Simulation summary

CdAl4Sb4S in R3m / AMSET without the carriers' screening of phonons (r2SCAN's bands fitted to HSE06's, with spin-orbit coupling) / AMSET hole drift mobility at T = 600 K: 89 cm²/(V s) / maximum p-type power factor at 600 K from AMSET: 6.4 μW/(cm K²) / thermoelectric power from AMSET for 10¹⁹ holes/cm³ at 600 K: 260 μV/K / peak p-type ZT at 600 K with an assumed lattice thermal conductivity: 0.32 / hole mobility μh at 600 K along the second-highest-mobility axis (AMSET): 132 cm²/(V s) / intrinsic hole–polar-phonon scattering rate at 600 K: 42.7 per ps